With DFT (PBEsol), we obtain for scandium manganese silicide (ScMn2Si2) (space group I4/mmm) (in the unit cell of ErMn2Si2) a mean nearest-neighbour (NN) spacing of 2.469 angstrom and an avg. NN distance at the Sc site (16 neighbors) of 3.077 angstrom. With r2SCAN meta-GGA, we obtain for ordered Sn0.25Ge0.75 (space group R3m) (+1% biaxial (0001) strain at constant perpendicular cell length) a mean nearest-neighbour (NN) spacing of 2.524 angstrom, a distance from germanium to the closest atom in its first coordination shell of 2.464 angstrom and a longest Ge bond length in the first coordination shell of 2.664 angstrom. Calculations on strontium fluorotitanate (SrTiF6) (space group Fm-3m) (in the unit cell of SrSnF6) with HSE06 hybrid DFT yield a mean nearest-neighbour (NN) spacing of 1.962 angstrom and an avg. NN distance at the Ti site (6 neighbors) of 1.884 angstrom. With r2SCAN meta-GGA, we obtain for Cs2LiScCl6 (space group P-3m1) (on the lattice of Cs2LiAlCl6) a mean nearest-neighbour (NN) spacing of 2.711 angstrom and an avg. NN distance at the Sc site (6 neighbors) of 2.480 angstrom.